{"formula": "tetragonal BeAl2S4", "sg": "I-4, No. 82", "case": "temperature: 300", "xc": "Boltzmann equation in r2SCAN", "mean κ_lat at T = 300 K obtained by solving the phonon Boltzmann equation with r2SCAN force constants [W m⁻¹ K⁻¹]": 24.18, "r2SCAN BTE phonon thermal conductivity κ_ph in the direction of poorest heat conduction at 300 K [W m⁻¹ K⁻¹]": 22.63, "max-to-min anisotropy ratio of the phonon thermal conductivity at 300 K from r²SCAN BTE calculations": 1.21, "mean relative phonon linewidth at 300 K (BTE, r2SCAN) [%]": 0.53, "relative coherence contribution to the lattice thermal conductivity at 300 K (BTE, r2SCAN) [%]": 0.28}
{"formula": "orthorhombic Cd2ZnTe3", "sg": "Imm2, No. 44", "case": "temperature: 300, grain: 50", "xc": "Boltzmann equation in r2SCAN", "mean κ_lat at T = 300 K obtained by solving the phonon Boltzmann equation with r2SCAN force constants [W m⁻¹ K⁻¹]": 4.94, "r2SCAN BTE phonon thermal conductivity κ_ph in the direction of poorest heat conduction at 300 K [W m⁻¹ K⁻¹]": 4.69, "max-to-min anisotropy ratio of the phonon thermal conductivity at 300 K from r²SCAN BTE calculations": 1.11, "mean relative phonon linewidth at 300 K (BTE, r2SCAN) [%]": 1.70, "relative coherence contribution to the lattice thermal conductivity at 300 K (BTE, r2SCAN) [%]": 1.53, "isotropically averaged lattice contribution to the thermal conductivity for a crystallite size of 50 nm at 300 K (DFT, r2SCAN) [W m⁻¹ K⁻¹]": 1.9}
{"formula": "tetragonal CuCd2AlTe4", "sg": "I-42m, No. 121", "case": "temperature: 300, grain: 50", "xc": "Boltzmann equation in r2SCAN+rVV10", "mean κ_lat at T = 300 K obtained by solving the phonon Boltzmann equation with r2SCAN force constants [W m⁻¹ K⁻¹]": 4.30, "r2SCAN BTE phonon thermal conductivity κ_ph in the direction of poorest heat conduction at 300 K [W m⁻¹ K⁻¹]": 3.68, "max-to-min anisotropy ratio of the phonon thermal conductivity at 300 K from r²SCAN BTE calculations": 1.26, "mean relative phonon linewidth at 300 K (BTE, r2SCAN) [%]": 1.70, "relative coherence contribution to the lattice thermal conductivity at 300 K (BTE, r2SCAN) [%]": 2.05, "r²SCAN+rVV10 κ_l,avg at T = 300 K and grain size d = 50 nm [W m⁻¹ K⁻¹]": 1.8}
{"formula": "tetragonal ordered Mg0.2Zn0.8S", "sg": "I-4, No. 82", "case": "temperature: 300", "xc": "Boltzmann equation in r2SCAN+rVV10", "mean κ_lat at T = 300 K obtained by solving the phonon Boltzmann equation with r2SCAN force constants [W m⁻¹ K⁻¹]": 21.16, "r2SCAN BTE phonon thermal conductivity κ_ph in the direction of poorest heat conduction at 300 K [W m⁻¹ K⁻¹]": 20.21, "max-to-min anisotropy ratio of the phonon thermal conductivity at 300 K from r²SCAN BTE calculations": 1.07, "mean relative phonon linewidth at 300 K (BTE, r2SCAN) [%]": 1.46, "relative coherence contribution to the lattice thermal conductivity at 300 K (BTE, r2SCAN) [%]": 0.78}